Computed values

Task: estimate the DFT (r2SCAN) result for RaAg2SiSe4 [I222, #23].
Answer: conduction-band effective mass 0.22 m_e

Q: What does DFT (PBEsol) give for ordered Ba0.5Sr0.5AsO3 [Cm, #8]?
A: The E_onset (α = 10 μm⁻¹) is 1.872 eV, the reflectivity at 589 nm is 27.22 %, the 589 nm refractive index is 2.970, the extinction coefficient at 589 nm is 0.750, the 193 nm refractive index is 2.400 and the extinction coefficient at 193 nm is 0.703.

Q: What does DFT (PBEsol) give for MnFe11Ir4 [Pm-3m, #221] (-1.6% biaxial strain in the (001) plane)?
A: The V/N is 12.0 Å^3/atom.

Task: estimate the hybrid DFT (HSE06) result for barium iron niobate [P4/mmm, #123] (P4/mmm order with 67% unlike pairs).
Answer: net spin moment 0.50 μ_B/atom

Task: estimate the hybrid DFT (HSE06) result for CaAgSb [P-6m2, #187].
Answer: calculated energy gap 0.00 eV

Task: estimate the hybrid DFT (HSE06) result for ordered Ta0.5Nb0.5W [Fm-3m, #225].
Answer: V/N 16.6 Å^3/atom

Q: What does hybrid DFT (HSE06) give for PtAu2AgIn2 [R3m, #160]?
A: The V/N is 21.4 Å^3/atom.

Q: What does DFT (LDA) give for B2 ScAu?
A: The density of states within about 0.2 eV of the Fermi energy is 0.782 states/eV per atom and the average v_F is 5.118 10⁵ m/s.

Q: What does rMGGAC give for MoMnGaC [P-3m1, #164]?
A: The density of states within about 0.2 eV of the Fermi energy is 0.417 states/eV per atom, the spin polarisation near the Fermi level is -0.36 % and the largest single-site spin moment (m_max) is 2.873 μB.

Task: estimate the CAM-B3LYP result for ordered Na3OCl0.5Br0.5 [Cmmm, #65].
Answer: calculated lowest direct band-gap energy E_dir 6.479 eV

Q: What does RPA@r²SCAN give for Sr2AgBi [Fm-3m, #225]?
A: The E − E(P4/mmm, form 1) is -124.7 meV per atom.

Task: estimate the SevenNet-0 (machine-learned potential) result for CaReF6 [R-3, #148] (remark: doubtful).
Answer: V/N 19.3 Å^3/atom

Q: What does DFT (PBEsol) give for Ti3Sn [Cmcm, #63] (at 12 GPa)?
A: The V/N is 16.0 Å^3/atom.

Task: estimate the optB88-vdW result for La2S2Te [R3m, #160].
Answer: V/N 32.3 Å^3/atom

Task: estimate the PBEsol+DMFT result for La2Co [R-3m, #166].
Answer: largest persistent d-electron local moment in the paramagnet 0.039 μB, maximum instantaneous local moment of a d shell 1.382 μB and mass enhancement m*/m 1.044

Q: What does DFT (r2SCAN) give for Ru9Pt [P-6m2, #187] (at 2.5 GPa)?
A: The density of states within about 0.2 eV of the Fermi energy is 0.841 states/eV per atom.

Q: What does PET-OMAD-S (machine-learned potential) give for Au2MoO4 [Fd-3m, #227]?
A: The V/N is 14.5 Å^3/atom.

Task: estimate the DFT (r2SCAN) result for BaPdPt2O6 [Cmmm, #65].
Answer: E_form -1.11 eV per atom

Task: estimate the MACE-MPA-0 (machine-learned potential) result for Ti3VCo4 [P4/mmm].
Answer: E_form -0.29 eV per atom

Task: estimate the PBEsol+DMFT result for W3VCrN5 [R3m, #160] (at 3 GPa) (remark: not the ground state).
Answer: largest persistent d-electron local moment in the paramagnet 2.677 μB and maximum instantaneous local moment of a d shell 2.935 μB

Q: What does OFR2 give for W2IrRh3Al2 [Fmm2]?
A: The density of states within about 0.4 eV of the Fermi energy is 0.346 states/eV per atom.

Q: What does DFT (r2SCAN) give for Ba3HfTiMnO9 [P3m1, #156]?
A: The E_form is -3.25 eV per atom.

Task: estimate the PET-OMAD-S (machine-learned potential) result for ZnPbTe2 [P4/mmm].
Answer: E_form -0.14 eV per atom

Task: estimate the WC result for Mg4PdZn2 [R-3m, #166].
Answer: density of states within about 0.2 eV of the Fermi energy 0.310 states/eV per atom

Task: estimate the hybrid DFT (HSE06) result for NiBiF5 [C2/c, #15] (spins up-down-up-down).
Answer: calculated energy gap 5.51 eV

Task: estimate the DFT (PBEsol) result for UAgSb2 [P4/nmm, #129].
Answer: density of states within about 0.2 eV of the Fermi energy 1.890 states/eV per atom, spin polarisation near the Fermi level 88.36 %, modulus of rigidity (Hill average) 41.85 GPa, Hill-averaged Young's modulus 108.3 GPa, elastic modulus C11 134.7 GPa and elastic modulus C12 87.73 GPa

Task: estimate the DFT (LDA) result for C4H12Br2CuN20 [P4nc].
Answer: directionally averaged hole effective mass (harmonic mean) 1.125 m_e and largest single-site spin moment (m_max) 0.573 μB

Task: estimate the MGGAC result for diindium pentatelluride [Cmc21, #36].
Answer: calculated energy gap 1.31 eV

Q: What does DFT (PBEsol) give for CsAgCdSe2 [I-4m2, #119] (on the lattice of CsAgCdTe2)?
A: The reflectivity at 589 nm is 22.18 %, the 589 nm refractive index is 2.702, the extinction coefficient at 589 nm is 0.429, the 193 nm refractive index is 1.347, the extinction coefficient at 193 nm is 2.078 and the E_onset (α = 10 μm⁻¹) is 2.569 eV.

Task: estimate the DFT (r2SCAN) result for FeCoNi4 [Pmmm, #47].
Answer: net spin moment 1.23 μ_B/atom

Task: estimate the hybrid DFT (HSE06) result for a 2D sheet of gadolinium iodide.
Answer: net spin moment 1.75 μ_B/atom

Task: estimate the DFT (r2SCAN) result for WPd2Pt [I4/mmm, #139] (+3% biaxial strain in the (001) plane).
Answer: relative change in the (001) interplanar spacing -3.418 %